Computed values

PBEsol predicts that NbCu3 (Pm-3m) has a formation energy from the elements of 0.36 eV atom⁻¹.